Calculated properties

At the r2SCAN on r2SCAN+rVV10 geometries level, an unsupported 8-cation-layer (001) slab cleaved from ferroelectric o-HfO2 (Pca21) (polar axis c, with 1 × (OH⁻ added on the positive face and H⁺ added on the negative face) per 26 Å² cell) (remark: not checked against measurements) shows a surface energy (mean of both faces, relative to the crystal and free H2O at 0 K) of 1.4 J/m², an E_form from bulk monoclinic P21/c and free molecular H2O at 0 K of 341.7 meV per cation and an energy of the parent bulk crystal relative to the bulk monoclinic (P21/c) phase of 61.7 meV per cation.
According to LDA on r2SCAN+rVV10 geometries, a vacuum-separated Hf0.5Zr0.5O2 (001) slab containing 6 cation layers and constructed from the monoclinic structure (space group P21/c) (Hf and Zr in alternate planes, with 1 × (3 O replaced by 2 N) on each face per 27 Å² cell) (remark: not checked against measurements) has a surface energy (mean of both faces, relative to the crystal and free NH3 and H2O at 0 K) of 5.2 J/m², an excess energy over the bulk monoclinic (P21/c) polymorph and free NH3 and H2O molecules at 0 K of 1433.8 meV per cation, an energy of the parent bulk crystal relative to the bulk monoclinic (P21/c) phase of 0.3 meV per cation, a ΔE per 3 O → 2 N substitution (vs. bare film, NH3 in, H2O out, negative if favorable) of 5.437 eV and a magnitude of the vacuum-level step across the film of 0.05 eV.
According to PBEsol on r2SCAN+rVV10 geometries, a free-standing (110) film of 8 cation layers cut from monoclinic (P21/c) ZrO2 (with 1 H2O taken up on each face per 39 Å² cell) (remark: the same calculation in r2SCAN+rVV10 missed its lab check) has a surface energy (mean of both faces, relative to the crystal and free H2O at 0 K) of 0.7 J/m² and an E_ads per H2O on the clean slab (negative if exothermic) of -1.726 eV.
At the RPBE//rev-vdW-DF2 level, the (10-10) surface plane of hexagonal Nb1 Si2 (space group P6_422) (outer planes as cut: Si2/Nb/Si2/Si at depths of 0.0/0.7/1.3/2.0 Å) (remark: not checked against measurements) shows a surface energy (at mid-range chemical potentials) of 2.1 J/m².
At the rev-vdW-DF2 level, the (100) surface plane of tetragonal Mo5 Si3 (space group I4/mcm) (outer planes as cut: Si2/Mo2/Mo2Si2/Mo2 at depths of 0.0/0.9/1.6/2.4 Å, axes: 9.7 × 9.7 × 4.9 Å) (remark: not checked against measurements) shows a surface energy (at mid-range chemical potentials) of 2.4 J/m², a surface energy (Si-poor limit) of 2.4 J/m² and a surface energy (Si-rich limit) of 2.4 J/m².
According to one-shot HSE06 on r2SCAN+rVV10 orbitals and geometries, an unsupported 6-cation-layer slab model of the brookite TiO2 (100) surface (indexed on a 9.2 × 5.4 × 5.1 Å cell, with 1 HCl taken up on each face per 28 Å² cell) (remark: not checked against measurements) has a surface energy (mean of both faces, relative to the crystal and free HCl at 0 K) of 0.4 J/m² and an E_ads per HCl on the clean slab (negative if exothermic) of -1.064 eV.
At the rev-vdW-DF2 level, the (110) surface of Al3Ti (space group I4/mmm) (outer planes as cut: AlTi/Al2/AlTi/Al2 at depths of 0.0/1.4/2.7/4.1 Å, axes: 3.8 × 3.8 × 8.6 Å) (remark: not checked against measurements) shows a surface energy (at mid-range chemical potentials) of 2.4 J/m², a surface energy (Al-poor limit) of 2.3 J/m² and a surface energy (Al-rich limit) of 2.5 J/m².
According to rev-vdW-DF2, the (101) surface plane of tetragonal Al2 Cu1 (space group I4/mcm) (outer planes as cut: Cu/Al/Al/Cu at depths of 0.0/0.3/1.5/1.9 Å, axes: 6.0 × 6.0 × 4.9 Å) (remark: not checked against measurements) has a surface energy (at mid-range chemical potentials) of 1.7 J/m², a surface energy (Al-poor limit) of 1.7 J/m² and a surface energy (Al-rich limit) of 1.7 J/m².
At the LDA on r2SCAN+rVV10 geometries level, a free-standing (10-11) film of 6 cation layers cut from hexagonal (P-3m1) La2O3 (indexed on a 3.9 × 3.9 × 6.1 Å cell, bare) (remark: not checked against measurements) shows a surface energy (mean of both faces) of 1.3 J/m², an energy relative to the bulk hexagonal (P-3m1) phase of 374.6 meV per cation and a magnitude of the vacuum-level step across the film of 0.01 eV.
At the one-shot HSE06 on r2SCAN+rVV10 orbitals and geometries level, a free-standing (110)-cut membrane of rutile-structured SnO2 (P42/mnm) comprising 4 cationic layers (at +2% biaxial strain, bare) (remark: not checked against measurements) shows a surface energy (mean of both faces, relative to the equally strained crystal) of 1.2 J/m², an energy relative to the bulk rutile (P42/mnm) phase without strain of 480.6 meV per cation and an energy of the equally strained crystal that it was cut from relative to the bulk rutile (P42/mnm) phase without strain of 57.1 meV per cation.